Simulation summary

## the first intermediate in the aqueous oxidation of the In-As bond of In(OH)2(H2O)-AsH2 (a cluster model of InAs) by H2O2, 1 further explicit water, etchant at 1 mol/L, multistep oxidation; at this point: with the bond whole and no new group other than water on the metal after the oxidant has split
ωB97M-V/SMD//B3LYP-D4 results
Wiberg index of the scissile In–As bond to the leaving group: 0.57
intrinsic atomic orbital (IAO) charge on the In center: 1.48 e
leaving-arsenic IAO charge: 0.78 e